Computed values

crystal; case; theory; remark; lowest principal value of the saddle's elastic dipole less the ground state's orientation average (positive if it expands the crystal) [eV]; middle principal value of the saddle's elastic dipole less the ground state's orientation average (positive if it expands the crystal) [eV]; highest principal value of the saddle's elastic dipole less the ground state's orientation average (positive if it expands the crystal) [eV]
theta-Al2O3; diffusion of oxygen-site carbon via oxygen vacancies, path: the lowest for long-range travel along one line, charge -2; r2SCAN meta-GGA; "a rival form or path lies close; not checked against measurements"; -15.2; -3.2; 13.6